According to DFT (r2SCAN), Ir on Ge's site in zinc-blende GeSi [F-43m] (ordered model, neutral, 1 unpaired electron) has an on-site force constant of Ir (softest direction) of 17.7 eV/Å², an on-site force constant of Ir (intermediate direction) of 17.7 eV/Å² and an on-site force constant of Ir (stiffest direction) of 20.2 eV/Å².